Simulation summary

reaction RuCp2(g) → Ru(s) + 5 C2H2(g) by optB88-vdW//rev-vdW-DF2 (remark: this method missed its lab check, putting depositions too far uphill) → electronic reaction energy ΔEr 10.19 eV, Gibbs reaction energy at 200 °C, all gases at 1 bar each 6.36 eV, Gibbs reaction energy at 300 °C, all gases at 1 bar each 5.65 eV, Gibbs reaction energy at 400 °C, all gases at 1 bar each 4.94 eV
reaction 5 Al(CH3CH(CH2)CH3)3(g) + Ti(N(CH3)2)2Cl2(g) → Al3Ti(s) + 2 AlCl(g) + 15 CH3C(CH2)CH3(g) + 2 CH3NCH2(g) + 17/2 H2(g) by CCSD(T) with measured sublimation enthalpies and rev-vdW-DF2's formation energy of the solid → 298 K reaction enthalpy 14.36 eV
hydroxylated wurtzite ZnO(0001), with 5.6 bridging OH per nm², I atom (bonded to Si; accepting an H bond from O) of intact adsorbed SiH2I2, coverage 0.92 per nm² by PBEsol ΔSCF on r2SCAN+rVV10 geometries (remark: not checked against measurements; the slab has an unscreened polarization field; at best metastable, as a reacted form is lower; a bond of the surface opens) → I 3d5/2 BE shift (reference: I attached to Si in SiH2I2 vapor) -4.73 eV
trigonal LiNbO3, Rh on the Nb site by DD-RSH-CAM (remark: a further charge may be stable; a lower state may be missing) → q_min (lowest stable charge state) -3 e
Al(N(CH3)2)2 adsorbed on Al/Ru-terminated RuAl(110) by rev-vdW-DF2 → sum of net atomic Bader charges over the adsorbate 0.53 e, ΔΦ upon adsorption (1 adsorbate per 1.01 nm²) -0.92 eV, top harmonic vibrational frequency of the adsorbed species 3072 cm⁻¹
m-HfO2, O vacancy defect complexed with N on the O site, 3-fold Hf-coordinated O site (mean distance 2.08 Å) and 3-fold Hf-coordinated O site (mean distance 2.08 Å), total magnetic moment 0 μB for q = +3 and 1 μB for q = +2, metastable configuration for q = +2 by HISS (remark: one charge is never the lowest (negative U); the host also self-traps holes; such barriers missed their lab check, and real ones can be far lower) → hole capture barrier Eb (classical, CCD, initial charge state q = +2) 2.01 eV, Marcus hole-capture barrier, q = +2 1.74 eV
bare Re(0001) substrate, ordered monolayer of the phosphonic acid C6H7O3P (R-PO(OH)2 → RPO3H* + ½ H2, R = phenyl) by optB88-vdW on rev-vdW-DF2 geometries (remark: this kind of calculation missed its lab check) → surface coverage that minimizes the energy per molecule (out of 3.81, 4.36 and 5.08) 5.08 molecules/nm²
cubic GaSb, H on the Sb site, 1×10²⁰ cm⁻³ neutral defects, hydrogen relaxed off-site into a vacancy–interstitial-like configuration by r2SCAN + T-matrix and Boltzmann transport (remark: this method missed its lab check; rough, as an atom is too loosely held to be harmonic) → decrease in the lattice contribution to the thermal conductivity at room temperature 76 %, extra thermal resistivity at room temperature 87 m K/kW
amorphous mixed oxide of indium, gallium and zinc in the atomic proportions 1:2:1, O atom (neighbours Ga at 1.89 Å (which has 4 O), Ga at 1.94 Å (5 O), Ga at 1.95 Å (4 O); 3.29 Å from the defect) at an O vacancy (charge +2; the missing O was bonded to 1 In and 2 Ga; nearest metals Ga at 2.1 Å, Ga at 2.3 Å, In at 3.2 Å, In at 3.4 Å and Ga at 3.5 Å), convolved with a 1 eV broadening function, energies calibrated on the observed peak of ZnO by r2SCAN with half a core hole (remark: not checked against measurements; a learned potential made the glass; the structure isn't a minimum in HSE06; includes a lasting rearrangement of the glass) → O K-edge XANES peak height (absolute cross section, peak 1 of 2) 1.29 Mb, X-ray absorption cross-section σ at the 2nd of 2 O K-edge peaks 0.54 Mb
an O vacancy near the interface of SiO2 on the polar faces of Al0.25Ga0.75N, 1.1 Å into the amorphous SiO2 from interface 2, the N face, (000-1), of Al0.25Ga0.75N against SiO2, total charge 0, reaction: Si-Si + H2O → Si-OH + H-Si by r²SCAN (remark: one path at one site in one model; the bonds that change differ from those named; an end point may not be fully relaxed; more than one step, with one saddle converged; the path dips below its end; the reactants have a lower arrangement; only H's modes are counted, with one too many at the saddle; not checked against measurements) → zero-point energy of the transition state minus that of the reactant state, with hydrogen -0.052 eV, ZPE correction to the forward barrier (D) -0.037 eV, ZPE correction to the reverse activation energy (H) 0.024 eV, ZPVE correction to the reverse reaction barrier with D 0.017 eV, zero-point vibrational energy (ZPVE) correction to the energy of reaction, with H -0.076 eV, zero-point vibrational energy (ZPVE) correction to the energy of reaction, deuterium case -0.054 eV
4H-SiC in P63mc, Y on Si's site, on the quasi-cubic site of Si, net spin 0 μB at charge +1 and 1 μB at charge 0 by HSE06 (remark: the spin is unsure; may be a broken-symmetry spin state; such values missed their lab check) → lattice relaxation energy in charge state +1, starting from the relaxed structure of charge state 0 0.39 eV, S (q = +1, from the q = 0 geometry) 9.7, ħω_eff, charge state q = +1, along the +1/0 configuration coordinate 34 meV, lattice relaxation energy in charge state 0, starting from the relaxed structure of charge state +1 0.38 eV, S (q = 0, from the q = +1 geometry) 9.2, ħω_eff, charge state q = 0, along the +1/0 configuration coordinate 34 meV
SiMe3(NMe2) adsorbed on amorphous Ta2O5 with 4.7 OH per nm², coverage 0.79 × 10¹⁴ cm⁻², molecular state by r2SCAN+rVV10 (remark: one small patch, and a learned potential made the glass; the surface is metastable, as it has a lower form; at best metastable, as a reacted form is lower in r2SCAN+rVV10) → shortest bond from adsorbate N to surface Ta 2.60 Å, largest change in Si–N bond distance upon adsorption 0.078 Å, largest change in C–N bond distance upon adsorption 0.038 Å
gas-phase dissociation AsMe2(NiPr2)⁺ → AsMe2⁺ + NiPr2 by ωB97M-V//ωB97X-D3(BJ) (remark: not checked against measurements; the ion is at best metastable) → 0 K dissociation energy 2.99 eV
single interstitial Li atom in a-Hf41Si11N48, relaxed from the largest voids, site-averaged by RPBE on r2SCAN geometries (remark: not checked against measurements; a learned potential made the glass) → solution energy relative to bulk Li -0.30 eV
perovskite-type KTaO3, (110) thin film, biaxial ε = -2%, SG Amm2, pseudocubic a ≤ b, single domain at 0 K, clamped (constant-strain) cell by GGA-PBEsol (remark: the same calculation in r2SCAN+rVV10 missed its lab check; a very soft mode makes the permittivity uncertain normal to the film; functionals disagree on whether it's polar; the cell is polar, so this may be a frozen ferroelectric's response; the soft mode is very sensitive to the pseudopotentials) → ⟨εs⟩ 620, static k value in the film thickness direction 1460, static relative permittivity along the a axis 900, static relative permittivity along the b axis 900, εc(0) 51.9
bare Ta(110) substrate, ordered monolayer of the sulfonic acid C18H38O3S (R-SO3H → RSO3* + ½ H2, R = octadecyl), grafting density 4.35 molecules/nm², 1 per simulation cell by optB88-vdW on rev-vdW-DF2 geometries (remark: this kind of calculation missed its lab check; such changes were mostly too negative; noisy by about 0.05 eV; its size may be too small, as electrons can leak through the layer) → ΔΦ -3.36 eV
amorphous InGaZnO4 (cooled at 3 K/ps), Ga atom (bonded to 4 O at 1.81 to 1.88 Å) (the highest in coupling of 3 such), defect-free, quenched sample 6 by r2SCAN with semicore states (remark: such values missed their lab check; a learned potential made the glass) → nuclear quadrupole coupling constant C_Q of ⁷¹Ga 18.0 MHz
bare In0.5Ga0.5As (110) substrate, O atom (bonded to C, and to Ga of the surface; accepting an H bond from O) of intact adsorbed hexafluoroacetylacetone (enol), adsorbed at a surface density of 0.69 × 10¹⁴ per cm² by HSE06 ΔSCF on r2SCAN+rVV10 geometries (remark: not checked against measurements; the alloy is an ordered stand-in) → O 1s binding energy shift with respect to O bonded to C in Hhfac vapor -2.73 eV
ZrSi2 in Cmcm, Cl migration by the interstitial mechanism, at rest Cl takes a site of Si and pushes that atom out, at the highest saddle for diffusion along [100], Cl next to 2 Zr and 8 Si, host Si displaced off the lattice sites by r²SCAN → ħω_min of the three Cl normal modes (frozen host) 14 meV, energy quantum of the second-highest of the three localised chlorine vibrations with the host held fixed 22 meV, vibrational quantum hν of Cl in a rigid host (stiffest of three modes) 40 meV
α-cristobalite SiO2(101) with 4.9 single silanols per nm², band of the Si-O stretch of OH bonded to Si (mixed with the motion of the slab's own bonds; bend of OH bonded to Si; 7 modes per cell) at the reacting site before the step Hf-O-H* + HfCl4 → Hf-O-HfCl3* + HCl (earlier: HfCl4 binds at O-H and loses Cl as HCl, then H2O replaces the grafted group's Cl with OH, releasing HCl (three times)), 1.6 nm² cell by GGA-PBEsol (remark: not checked against measurements) → IIR per cell (E ⊥ surface) 360 km/mol
INT1 for the aqueous HF2⁻ cleavage of Si-Si in Si(SiH3)F2-SiH3 (cluster model of silicon), 1 further explicit water, etchant at 1 mol/L, associative path; at this point: adduct by B3LYP-D4/C-PCM → d(Si–Si) for the bond to the leaving group 2.356 Å
the gas-phase ligand exchange BBr(CH3)2 + Al(CH3)3 → B(CH3)3 + Al(CH3)2Br by r2SCAN-D4//ωB97X-D3(BJ) (remark: not checked against measurements) → 298 K reaction enthalpy -85.3 kJ mol⁻¹
Pd2Si (10-10) surface in P-62m, Fe2P-type structure, 16.8 Å slab, relaxed in the 1×1 cell, cut between atomic planes 1.49 Å apart, with Pd and Si outermost on one side and Pd on the other, on the side cut with Pd outermost, for the Si atom 1.79 Å below the outermost atom by r²SCAN (remark: may depend on the slab's thickness; the slab may have begun to change phase, so it may depend on the thickness) → atomic displacement along the outward surface normal from the bulk-truncated position 0.15 Å, lateral displacement relative to the bulk-terminated position 1.75 Å, q_Bader 1.02 e, closest Si-Pd contact 2.348 Å
amorphous mixed oxide of indium, gallium and zinc in the atomic proportions 2:1:3, O atom (neighbours Ga at 1.84 Å (which has 4 O), In at 2.01 Å (4 O), In at 2.31 Å (6 O)), undefected host, quenched structure no. 6, broadening width 1 eV, energies corrected to reproduce the experimental peak in ZnO by LAK with a full core hole on r2SCAN geometries (remark: such values missed their lab check; a learned potential made the glass) → O K-edge absorption threshold (taken at a cross-section of 0.25 Mb) 531.04 eV, intensity-weighted mean energy of the O K-edge absorption (528–548 eV) 538.60 eV, O K-edge XANES peak energy (peak 1 of 2) 534.2 eV, O K-edge NEXAFS peak energy (2nd peak out of 2) 545.9 eV
amorphous mixed oxide of indium, gallium and zinc in the atomic proportions 3:2:1, O atom (bonded to 3 In; 2.89 Å from the defect) at an O vacancy with two H 2.1 and 4.1 Å away (charge +2; as one H on metal and a hydroxyl; the missing O was bonded to 1 In and 2 Ga; the metals nearest to the vacant site are Ga at 2.4 Å, In at 2.5 Å, Ga at 2.6 Å, In at 3.2 Å and In at 3.3 Å) by HSE06 on r2SCAN geometries (remark: such values missed their lab check; a learned potential made the glass) → oxygen-17 quadrupolar coupling C_Q 4.94 MHz
amorphous In-Zn-O with In:Zn = 1:1, O atom (bonded to 2 In and 2 Zn at 1.88 to 2.23 Å), quenched, defect-free, sample ID 6 by LAK on r2SCAN geometries (remark: such values missed their lab check; a learned potential made the glass) → oxygen-17 quadrupolar coupling C_Q -1.16 MHz
GaF3(01-12), fivefold site, reaction Ga(CF3COO)2* + F* → Ga vacancy + GaF(CF3COO)2(g) at a top Ga atom (originally bonded to 5 F), 2.01 nm² surface cell by rev-vdW-DF2//r2SCAN+rVV10 (remark: not checked against measurements; a state may be metastable) → energy change on desorption of the etch product 4.29 eV
HfZrO4 in Cmmm, Sr on the Hf site by r2SCAN with HSE06 band edges + a polaron self-interaction correction (remark: such peaks were too low in GaN) → peak photon energy emitted if electron capture by the -1 charge state is radiative 3.16 eV
bare Rh(111) substrate, ordered monolayer of the thiol C6H6S (R-SH → RS* + ½ H2, R = phenyl), grafting density 3.22 molecules/nm², 1 per simulation cell by optB88-vdW on rev-vdW-DF2 geometries (remark: not checked against measurements) → reaction energy per molecule relative to the uncoated surface and gas-phase molecules (negative = favorable) -2.25 eV
HfSiO4 in I41/amd, N on O's site next to Ti on Hf's site, charge +1 by r²SCAN (remark: such values missed their lab check, which had only other elements) → initial-state Hf 4f core-level binding energy shift relative to the pristine crystal for an atom 2.8 Å from the defect center 0.28 eV
bare Cu2O(111), Hf atom (in C13H17HfO; bonded to O and 10 C, and to O of the surface) of reacted Hf(MeCp)2Me(OMe) (split into C13H17HfO (on O) and CH3 (on Cu)), coverage 0.81 per nm² by PBEsol ΔSCF on r2SCAN+rVV10 geometries (remark: not checked against measurements; another termination may be more stable; the surface is metastable, as it has a lower form; includes a rearrangement of the slab; other products may be lower; less sure, as electrons probably drifted into a level that the hole pulls down; less sure for a transition metal in a compound) → core-level Hf 4f7/2 binding-energy shift (relative to Hf bonded to O and 11 C in gaseous Hf(MeCp)2Me(OMe)) 0.60 eV
reaction HfI4(g) + 4 SiH3Cl(g) → HfSi2(s) + 2 SiCl2(g) + 6 H2(g) + 4 I(g) by optB88-vdW//rev-vdW-DF2 (remark: this method missed its lab check, putting depositions too far uphill) → electronic reaction energy ΔEr 10.38 eV, Gibbs reaction energy at 200 °C, all gases at 1 bar each 6.54 eV, Gibbs reaction energy at 300 °C, all gases at 1 bar each 5.79 eV, Gibbs reaction energy at 400 °C, all gases at 1 bar each 5.04 eV